Computed values

PBEsol+D3(BJ) gives the (100) facet of Ga$_{2}$AlNAs$_{2}$ [No. 119] (3.8 Å slab) (remark: doubtful: it includes the strain energy of another functional's geometry) a surface energy of 0.81 J/m2.